## gaseous MoCl5(hmds), name: (bis(trimethylsilyl)amido)pentachloromolybdenum
G0W0@ωB97X-D3(BJ)//ωB97X-D3(BJ) results
remark: not checked against measurements
ionization energy of occupied level 1, counted from the highest, degenerate levels grouped: 9.8 eV
ionization energy of occupied level 2, counted from the highest, degenerate levels grouped: 9.8 eV
ionization energy of occupied level 3, counted from the highest, degenerate levels grouped: 10.2 eV
ionization energy of occupied level 4, counted from the highest, degenerate levels grouped: 10.3 eV
ionization energy of occupied level 5, counted from the highest, degenerate levels grouped: 10.5 eV
ionization energy of occupied level 6, counted from the highest, degenerate levels grouped: 10.9 eV

## gaseous PH(OH), name: hydrido(hydroxo)phosphorus
G0W0@ωB97X-D3(BJ)//ωB97X-D3(BJ) results
remark: not checked against measurements
ionization energy of occupied level 1, counted from the highest, degenerate levels grouped: 8.5 eV
ionization energy of occupied level 2, counted from the highest, degenerate levels grouped: 10.7 eV
ionization energy of occupied level 3, counted from the highest, degenerate levels grouped: 11.2 eV
ionization energy of occupied level 4, counted from the highest, degenerate levels grouped: 13.2 eV
ionization energy of occupied level 5, counted from the highest, degenerate levels grouped: 14.1 eV
ionization energy of occupied level 6, counted from the highest, degenerate levels grouped: 15.0 eV